Calculations on GaSiSe3 (C2/m) with HSE yield a calculated band gap of 2.1 eV.

Calculations on Au12CrMg3 (P4/mmm) with HSE yield a calculated band gap of 0.0 eV.

Calculations on NaPuTe2 (R-3m) with HSE yield a calculated band gap of 1.1 eV.

With HSE, we obtain for ludwigite-type BCrNi2O5 a calculated band gap of 4.5 eV.